* zinc-blende gallium arsenide (space group F-43m), V<sub>As</sub>–Se<sub>As</sub> center, total spin moment of 0 μB in the 0 charge state and 1 μB in the -1 charge state: DFT-r2SCAN (remark: one charge is never the lowest (negative U); the same atoms are lower as another defect; it has rearranged away from the named sites; one vibration describes it poorly; from an extrapolated curve; such values missed their lab check) Huang Rhys factor (charge 0, from the geometry of charge -1) 24
* α-quartz SiO2 (space group P3221), C on Si's site next to a vacancy of O, net spin 0 μB at charge +2 and 1 μB at charge +1, in a metastable form at charge +2: DFT-r2SCAN (remark: one charge is never the lowest (negative U); one vibration describes it poorly; such values missed their lab check) Huang Rhys factor (charge +2, from the geometry of charge +1) 58, effective phonon energy (charge +2, along the +2/+1 configuration coordinate) 34 meV, Huang Rhys factor (charge +1, from the geometry of charge +2) 49, effective phonon energy (charge +1, along the +2/+1 configuration coordinate) 50 meV